First-principles data

Compound, Symmetry, Case, Method, 50% thermal conductivity accumulation frequency [1/cm], 90% thermal conductivity accumulation frequency [1/cm]
NiAl2GeO6, R3, temperature: 600 K, r²SCAN+U, 101, 210
CoGa(BO3)2, R-3, temperature: 600 K, r²SCAN+U, 124, 312
V6C5, P3112, at 600 K, r²SCAN, 136, 196
ordered CuSiAs1.5P0.5, C2, temperature: 600 K, r²SCAN, 48, 107
BaZnCr2O8, R-3, temperature: 600 K, r²SCAN, 49, 187
DyAlO3, Pnma, temperature: 300 K, r²SCAN, 73, 311
ilmenite-type ZnMnO3, -, temperature: 600 K, r²SCAN+U, 75, 252
Zn3Al2SeS5, R3, temperature: 300 K, r²SCAN, 40, 75
ordered Cs0.75Na0.25Pb, Cmcm, temperature: 300 K, r²SCAN, 14, 44
BiSc3S6, P2_1/m, temperature: 300 K, r²SCAN, 80, 212
defect chalcopyrite ZnGa2S4, -, temperature: 600 K, r²SCAN, 50, 84
AuAsSe, Cm, at 600 K, r²SCAN+rVV10, 45, 76
MnSbSe4, P2/m, at 300 K, r²SCAN+rVV10, 51, 100
CrB-type NbB, -, temperature: 600 K, r²SCAN, 175, 211
Sn3O4, P4_2/mbc, temperature: 600 K, r²SCAN, 36, 183
Zr2N2Se, P6_3/mmc, temperature: 600 K, r²SCAN, 103, 205